Formula; Space group; Functional; Remark; Largest local spin magnetic moment μ_spin [μ_B]
copper molybdate-III; P-1; HLE17; not the ground state; 0.580